Simulation summary

Formula	System	Theory	Remark	Electric quadrupole coupling constant C_Q of the ²H nucleus [MHz]	Quadrupolar asymmetry parameter ηQ
amorphous In-Ga-Zn oxide (In:Ga:Zn = 1:3:2)	H atom (of a hydroxyl; nearest O at 1.013 and 1.62 Å; its O has Ga at 1.97 Å (which has 4 O), Zn at 2.00 Å (4 O), Zn at 2.08 Å (4 O)) at interstitial H (charge +1; as a hydroxyl; nearest metals Ga at 2.5 Å, Zn at 2.6 Å, Zn at 2.6 Å, Zn at 2.7 Å and Zn at 2.7 Å)	r²SCAN	such values missed their lab check, which had only other elements; a learned potential made the glass	0.163	0.04
amorphous multicomponent oxide with In, Ga and Zn cations in a mole ratio of 1:1:2	H atom (of a hydroxyl; nearest O at 0.990 and 1.81 Å; its O has Ga at 1.85 Å (which has 4 O), In at 2.16 Å (5 O)) at interstitial H (charge +1; as a hydroxyl; nearest metals Ga at 2.4 Å, Ga at 2.6 Å, In at 2.8 Å, Zn at 3.1 Å and In at 3.3 Å)	r²SCAN	such values missed their lab check, which had only other elements; a learned potential made the glass	0.219	0.09
amorphous InGaZnO4 of low density (5.53 g/cm³)	H atom (of a hydroxyl; nearest O at 0.968 and 2.69 Å; its O has Zn at 1.97 Å (which has 4 O), Ga at 2.21 Å (5 O), In at 2.25 Å (6 O)) at interstitial H (charge +1; as a hydroxyl; nearest metals Zn at 2.5 Å, Ga at 2.7 Å, In at 2.8 Å, Zn at 2.9 Å and Zn at 3.0 Å)	HSE06 on r2SCAN geometries	such values missed their lab check, which had only other elements; a learned potential made the glass	0.298	0.01
amorphous multicomponent oxide with In, Ga and Zn cations in a mole ratio of 4:1:1	H atom (neighbours Zn at 1.61 Å (which has 3 O), In at 1.82 Å (4 O); nearest O at 2.25 and 2.49 Å) at interstitial H (charge -1; as H on metal; nearest metals Zn at 1.6 Å, In at 1.8 Å, In at 3.0 Å, Ga at 3.2 Å and In at 3.2 Å)	LAK on r2SCAN geometries	such values missed their lab check, which had only other elements; a learned potential made the glass; usually not the lowest form at this charge	0.064	0.63
amorphous Ga-Zn oxide (Ga:Zn = 1:5)	H atom (neighbours Ga at 1.66 Å (which has 3 O), Zn at 1.71 Å (3 O); nearest O at 2.68 and 2.71 Å) at an O vacancy holding two H (charge 0; as two H on metals; the missing O was bonded to 2 Ga and 1 Zn; nearest metals Ga at 1.7 Å, Zn at 1.9 Å, Ga at 2.9 Å, Zn at 3.4 Å and Zn at 3.6 Å)	r²SCAN	such values missed their lab check, which had only other elements; a learned potential made the glass; includes a lasting rearrangement of the glass	0.058	0.61
amorphous In2O3	H atom (neighbours In at 1.82 Å (which has 4 O), In at 1.86 Å (5 O); nearest O at 2.43 and 2.60 Å) at interstitial H (charge -1; as H on metal; nearest metals In at 1.8 Å, In at 1.9 Å, In at 3.2 Å, In at 3.3 Å and In at 3.4 Å)	HSE06 on r2SCAN geometries	such values missed their lab check, which had only other elements; a learned potential made the glass; usually not the lowest form at this charge; includes a lasting rearrangement of the glass	0.086	0.09
Ga-Zn-O in the amorphous phase (Ga:Zn at. ratio 1:1)	H atom (neighbours Ga at 1.57 Å (which has 3 O), Ga at 2.18 Å (4 O); nearest O at 2.40 and 2.69 Å) at interstitial H (charge -1; as H on metal; nearest metals Ga at 1.6 Å, Ga at 2.2 Å, Ga at 3.0 Å, Zn at 3.1 Å and Zn at 3.3 Å)	r²SCAN	such values missed their lab check, which had only other elements; a learned potential made the glass; usually not the lowest form at this charge	0.079	0.09
amorphous multicomponent oxide with In, Ga and Zn cations in a mole ratio of 5:1:3	H atom (of a hydroxyl; nearest O at 1.003 and 1.64 Å; its O has In at 2.16 Å (which has 6 O), In at 2.17 Å (6 O), In at 2.38 Å (5 O)) at interstitial H (charge +1; as a hydroxyl; nearest metals Zn at 2.4 Å, In at 2.7 Å, In at 2.9 Å, In at 2.9 Å and In at 2.9 Å)	r²SCAN	such values missed their lab check, which had only other elements; a learned potential made the glass; includes a lasting rearrangement of the glass	0.185	0.02
amorphous multicomponent oxide with In, Ga and Zn cations in a mole ratio of 2:1:1	H atom (of a hydroxyl; nearest O at 0.986 and 1.89 Å; its O has In at 2.17 Å (which has 5 O), In at 2.29 Å (6 O), In at 2.37 Å (6 O)) at interstitial H (charge +1; as a hydroxyl; nearest metals In at 2.5 Å, Ga at 2.7 Å, In at 2.7 Å, In at 2.8 Å and In at 3.1 Å)	LAK on r2SCAN geometries	such values missed their lab check, which had only other elements; a learned potential made the glass	0.231	0.06
amorphous In-Ga oxide (In:Ga = 3:1)	H atom (neighbours In at 1.90 Å (which has 5 O), In at 1.97 Å (4 O); nearest O at 2.40 and 2.53 Å) at interstitial H (charge -1; as H on metal; nearest metals In at 1.9 Å, In at 2.0 Å, In at 3.2 Å, In at 3.4 Å and In at 3.5 Å)	LAK on r2SCAN geometries	such values missed their lab check, which had only other elements; a learned potential made the glass; usually not the lowest form at this charge; the sign means little, as η is near 1	0.034	0.94
amorphous multicomponent oxide with In, Ga and Zn cations in a mole ratio of 5:1:6	H atom (neighbours Ga at 1.64 Å (which has 3 O), Zn at 1.68 Å (3 O); nearest O at 2.62 and 2.64 Å) at an O vacancy holding two H (charge +2; as one H on metal and a hydroxyl; the missing O was bonded to 1 In, 1 Ga and 1 Zn; nearest metals Zn at 1.7 Å, Ga at 2.0 Å, In at 2.8 Å, Zn at 3.3 Å and Zn at 3.3 Å)	HSE06 on r2SCAN geometries	such values missed their lab check, which had only other elements; a learned potential made the glass	0.088	0.24
amorphous multicomponent oxide with In, Ga and Zn cations in a mole ratio of 2:1:2	H atom (neighbours Zn at 1.71 Å (which has 3 O), Zn at 1.73 Å (3 O); nearest O at 2.71 and 2.90 Å) at an O vacancy holding two H (charge +2; as one H on metal and a hydroxyl; the missing O was bonded to 1 In, 1 Ga and 2 Zn; nearest metals Zn at 1.8 Å, Zn at 2.0 Å, Ga at 2.2 Å, In at 2.9 Å and Zn at 3.3 Å)	HSE06 on r2SCAN geometries	such values missed their lab check, which had only other elements; a learned potential made the glass	-0.041	0.88
amorphous Ga2O3	H atom (neighbours Ga at 1.59 Å (which has 4 O); nearest O at 2.46 and 2.59 Å) at an O vacancy holding one H (charge +1; as H on metal; the missing O was bonded to 3 Ga; nearest metals Ga at 1.8 Å, Ga at 2.0 Å, Ga at 2.3 Å, Ga at 3.1 Å and Ga at 3.2 Å)	LAK on r2SCAN geometries	such values missed their lab check, which had only other elements; a learned potential made the glass	0.069	0.13
In-Zn-O in the amorphous phase (In:Zn at. ratio 2:1)	H atom (of a hydroxyl; nearest O at 1.000 and 1.66 Å; its O has In at 2.19 Å (which has 7 O), In at 2.29 Å (4 O), In at 2.43 Å (5 O)) at interstitial H (charge -1; as a hydroxyl; nearest metals In at 2.5 Å, Zn at 2.6 Å, In at 2.7 Å, In at 2.9 Å and In at 2.9 Å)	r²SCAN	such values missed their lab check, which had only other elements; a learned potential made the glass; it may ionize in a larger cell; metals trap two of the electrons, and in HSE06 such forms are almost never as stable as charge +1; includes a lasting rearrangement of the glass	0.196	0.03
In-Ga-O in the amorphous phase (In:Ga at. ratio 1:1)	H atom (neighbours In at 1.71 Å (which has 3 O), In at 1.98 Å (5 O); nearest O at 2.24 and 2.87 Å) at interstitial H (charge -1; as H on metal; nearest metals In at 1.7 Å, In at 2.0 Å, Ga at 3.2 Å, Ga at 3.5 Å and In at 3.5 Å)	LAK on r2SCAN geometries	such values missed their lab check, which had only other elements; a learned potential made the glass; usually not the lowest form at this charge; includes a lasting rearrangement of the glass	0.075	0.29
amorphous multicomponent oxide with In, Ga and Zn cations in a mole ratio of 2:3:1	H atom (of a hydroxyl; nearest O at 1.000 and 1.71 Å; its O has Ga at 1.85 Å (which has 4 O), In at 2.21 Å (6 O)) at interstitial H (charge +1; as a hydroxyl; nearest metals Ga at 2.4 Å, In at 2.6 Å, In at 2.9 Å, Zn at 3.0 Å and Ga at 3.1 Å)	r²SCAN	such values missed their lab check, which had only other elements; a learned potential made the glass; includes a lasting rearrangement of the glass	0.192	0.14
amorphous multicomponent oxide with In, Ga and Zn cations in a mole ratio of 4:2:3	H atom (of a hydroxyl; nearest O at 1.039 and 1.45 Å; its O has Ga at 1.84 Å (which has 4 O), Zn at 1.93 Å (4 O)) at interstitial H (charge -1; as a hydroxyl; nearest metals Ga at 2.2 Å, Zn at 2.2 Å, Ga at 2.5 Å, Zn at 2.6 Å and In at 3.1 Å)	LAK on r2SCAN geometries	such values missed their lab check, which had only other elements; a learned potential made the glass; metals trap two of the electrons, and in HSE06 such forms are almost never as stable as charge +1; includes a lasting rearrangement of the glass	0.111	0.21
amorphous multicomponent oxide with In, Ga and Zn cations in a mole ratio of 1:3:6	H atom (neighbours Ga at 1.62 Å (which has 3 O), Zn at 1.84 Å (3 O); nearest O at 2.66 and 2.80 Å) at an O vacancy holding two H (charge 0; as two H on metals; the missing O was bonded to 1 Ga and 3 Zn; nearest metals Ga at 1.9 Å, Zn at 2.0 Å, Zn at 2.0 Å, Zn at 2.3 Å and Ga at 3.4 Å)	HSE06 on r2SCAN geometries	such values missed their lab check, which had only other elements; a learned potential made the glass	0.075	0.24
amorphous multicomponent oxide with In, Ga and Zn cations in a mole ratio of 1:1:4	H atom (of a hydroxyl; nearest O at 0.998 and 1.59 Å; its O has Zn at 2.07 Å (which has 4 O), In at 2.22 Å (5 O)) at interstitial H (charge +1; as a hydroxyl; nearest metals Zn at 2.5 Å, In at 2.6 Å, Ga at 2.7 Å, In at 2.8 Å and Zn at 2.9 Å)	LAK on r2SCAN geometries	such values missed their lab check, which had only other elements; a learned potential made the glass	0.189	0.09
In-Zn-O in the amorphous phase (In:Zn at. ratio 5:1)	H atom (of a hydroxyl; nearest O at 1.007 and 1.65 Å; its O has In at 2.24 Å (which has 6 O), In at 2.27 Å (6 O), In at 2.33 Å (6 O)) at interstitial H (charge +1; as a hydroxyl; nearest metals Zn at 2.2 Å, In at 2.5 Å, In at 2.5 Å, Zn at 2.7 Å and In at 2.8 Å)	HSE06 on r2SCAN geometries	such values missed their lab check, which had only other elements; a learned potential made the glass	0.176	0.12
amorphous In-Ga-Zn oxide (In:Ga:Zn = 3:1:2)	H atom (of a hydroxyl; nearest O at 0.989 and 1.69 Å; its O has Ga at 1.91 Å (which has 5 O), Zn at 2.02 Å (4 O)) at interstitial H (charge -1; as a hydroxyl; nearest metals Zn at 2.3 Å, Ga at 2.4 Å, Zn at 2.7 Å, In at 2.8 Å and Ga at 2.8 Å)	HSE06 on r2SCAN geometries	such values missed their lab check, which had only other elements; a learned potential made the glass; it may ionize in a larger cell; metals trap two of the electrons, and in HSE06 such forms are almost never as stable as charge +1; includes a lasting rearrangement of the glass	0.221	0.03
In-Zn-O in the amorphous phase (In:Zn at. ratio 1:5)	H atom (neighbours Zn at 1.66 Å (which has 3 O), Zn at 1.67 Å (3 O); nearest O at 2.29 and 2.61 Å) at interstitial H (charge -1; as H on metal; nearest metals Zn at 1.7 Å, Zn at 1.7 Å, In at 2.7 Å, In at 3.0 Å and Zn at 3.0 Å)	LAK on r2SCAN geometries	such values missed their lab check, which had only other elements; a learned potential made the glass; usually not the lowest form at this charge	0.067	0.46
amorphous multicomponent oxide with In, Ga and Zn cations in a mole ratio of 2:2:1	H atom (neighbours Ga at 1.82 Å (which has 4 O), In at 1.86 Å (5 O); nearest O at 2.20 and 2.41 Å) at interstitial H (charge -1; as H on metal; nearest metals Ga at 1.8 Å, In at 1.9 Å, Ga at 2.8 Å, In at 3.1 Å and In at 3.3 Å)	HSE06 on r2SCAN geometries	such values missed their lab check, which had only other elements; a learned potential made the glass; usually not the lowest form at this charge	0.044	0.51
amorphous multicomponent oxide with In, Ga and Zn cations in a mole ratio of 3:1:1	H atom (neighbours In at 1.96 Å (which has 5 O), In at 2.03 Å (5 O); nearest O at 2.72 and 2.75 Å) at interstitial H (charge -1; as H on metal; nearest metals In at 2.0 Å, In at 2.0 Å, In at 2.8 Å, In at 2.9 Å and In at 3.0 Å)	LAK on r2SCAN geometries	such values missed their lab check, which had only other elements; a learned potential made the glass; usually not the lowest form at this charge; includes a lasting rearrangement of the glass	0.049	0.12